{"formula": "Ag3HfS4", "sg": "P-43m", "xc": "vdW-DF2", "average DOS within approximately ±0.2 eV of the Fermi level [states/eV per atom]": 0.841, "isotropic shear modulus μ (Hill approximation) [GPa]": 6.38, "aggregate Young's modulus Y (VRH) [GPa]": 17.25, "single-crystal elastic constant C11 [GPa]": 39.40, "single-crystal elastic constant C12 [GPa]": 9.56, "single-crystal elastic constant C44 [GPa]": 3.31}
{"formula": "RuWO5", "sg": "Amm2", "xc": "HSE06", "average DOS within approximately ±0.2 eV of the Fermi level [states/eV per atom]": 0.161}
{"formula": "Al3La3Si2Zn", "sg": "P-62m", "xc": "mTASK", "average DOS within approximately ±0.2 eV of the Fermi level [states/eV per atom]": 0.297}
{"formula": "Hf2MnAu", "sg": "P4/mmm", "case": "on the lattice of Hf2MoAu", "xc": "HSE12s", "average DOS within approximately ±0.2 eV of the Fermi level [states/eV per atom]": 0.509, "mean carrier speed at the Fermi energy [10⁵ m/s]": 4.184}